Computed values

formula & space group & theory & density of states within about 0.2 eV of the Fermi level [states/eV per atom] & spin polarisation near the Fermi level [%] & shear modulus (Hill average) [GPa] & Young's modulus (Hill average) [GPa] & elastic constant C11 [GPa] & elastic constant C12 [GPa] \\
\hline
TaTi$_{2}$ intermetallic & Fd$\bar{3}$m & GGA-PBEsol & 1.829 & 5.66 & 8.91 & 26.16 & 170.8 & 119.5 \\